{"compound": "PrRuO₄ (praseodymium ruthenium oxide)", "space_group": "P2₁/c", "method": "r2SCAN+U", "remark": "without LO-TO splitting", "maximum zone-center phonon frequency (no LO-TO splitting) [cm^-1]": 768}